Task: estimate the TASK on r2SCAN geometries result for GaSb (F-43m) with S on 6.25% of the Sb sites (1.1×10²¹ cm⁻³) (periodic array of neutral dopants, at the undoped r2SCAN+rVV10 lattice, no spin-orbit coupling) (remark: the same calculation in HSE06 missed its lab check; the band is ill-defined at some k-points; the mass is rough, as the band is strongly mixed; the sampled k-points may miss some valleys).
Answer: electron optical effective mass 0.228 m_0 and plasma energy E_p without background dielectric screening 2.58 eV